Calculated properties

r2SCAN+rVV10//rev-vdW-DF2 predicts that NH* + O* → OH* + N* on Mo(110) (remark: the same calculation in rev-vdW-DF2 missed its lab check) has an activation energy relative to the separately adsorbed reactants of 1.66 eV.
rev-vdW-DF2 gives the reaction CH3C(C)CHC(CH2)CH2* + O* → CH3C(C)CC(CH2)CH2* + OH* on Ru(10-15) (remark: this method missed its lab check) an activation energy relative to the separately adsorbed reactants of 1.56 eV.